Simulation summary

MgGa2SiN4 [I-42m], Tm substitutional on Mg (TmMg) / r2SCAN with HSE06 band edges (remark: 4f levels left out) / (1+/0) CTL above the VBM: 4.15 eV / (1+/0) CTL below the CBM: 0.05 eV
m-HfO2, Li-La pair (Li(i)–La(Hf)) / PBE0 / (2+/1+) CTL above the VBM: 0.55 eV / (1+/0) CTL above the VBM: 1.00 eV